DFT results

DFT (r2SCAN) gives the (10-1) surface of Mg5ZnO6 (C2/m) (atoms: as cut) an IE (semilocal DFT) of 4.76 eV and a semi-local DFT electron affinity (EA) of 0.26 eV.
DFT (r2SCAN) predicts that BaGaH5(001) (No. 31) (atoms: as cut) has an IE (semilocal DFT) of 6.85 eV and a semi-local DFT electron affinity (EA) of 3.26 eV.